First-principles data

YbLiSe2 (R-3m, no. 166), in the LiYbS2 lattice
functional: DFT-HSE06
remark: 4f levels left out
calculated band gap: 1.8 eV

C6H21BN3P (Cc)
functional: DFT (LDA)
remark: doubtful: it includes the strain energy of another functional's geometry
formation energy per atom: -0.3 eV atom⁻¹

titania(B) (C2/m, no. 12), +1% [100] uniaxial strain, lateral dimensions fixed
functional: DFT-PBEsol
remark: doubtful
harmonic mean of the directional hole effective masses: 3.921 m_e
expt.: unstrained TiO2 (anatase, I41/amd): hole mass = 0.8 m_e

C3H3N7S3 (P-1, no. 2)
functional: r²SCAN+D3(BJ)
remark: doubtful
harmonic mean of the directional hole effective masses: 4.903 m_e

Cd2Hg3S5 (R-3m, no. 166)
functional: PET-OMat-S (machine-learned potential)
formation energy per atom: -0.2 eV atom⁻¹

anorpiment (diarsenic trisulfide) (P-1, no. 2), at p = 1 GPa
functional: rev-vdW-DF2
harmonic mean of the directional hole effective masses: 1.131 m_e
median of the optical transition energies: 4.332 eV

Pb5Zn2S5Se2 (Cm, no. 8)
functional: DFT-HSE06
calculated smallest valence-to-conduction band gap at the same k-point: 1.750 eV

Hf2N2Se (P-3m1, no. 164)
functional: HSE12
calculated smallest valence-to-conduction band gap at the same k-point: 3.128 eV
median of the optical transition energies: 6.950 eV

ZnAs2 (zinc diarsenide) (Pna21, no. 33)
functional: DFT-r2SCAN
calculated band gap: 1.3 eV
expt.: ZnAs2 (P21/c): band gap = 0.92 eV

Sc3GaAl3N7 (R3m), +1% uniaxial strain along [1-100]
functional: DFT-r2SCAN
calculated smallest valence-to-conduction band gap at the same k-point: 2.303 eV

NiNb8 (Fmmm, no. 69), at p = 4 GPa
functional: r²SCAN+rVV10
electronic density of states near the Fermi level (within about 0.2 eV): 0.953 states/eV per atom

Bi4Zn2Sr2CaBa (Cm, no. 8)
functional: DFT-PBEsol
cell volume per atom: 33 Å^3/atom